Calculated properties

formula & system & functional & remark & net Bader charge of the oxygen atom in the ground state [e] & Q$_{Bader}$ of O (final state, incl. core-hole charge) [e] \\
\hline
bare monoclinic-phase HfO$_2$ (-111) substrate & surface O atom (bonded to 3 Hf, and to Sn of the adsorbate; 0.5 Å below the adsorbate-free surface's top heavy atom) beside the adsorbed product of the step Sn(NMe2)4 → Sn(NMe2)3* + NMe2*, surface concentration Γ = 0.76 nm⁻² & r²SCAN on r²SCAN+rVV10 geometries & the product may have lower forms & -1.37 & -0.84 \\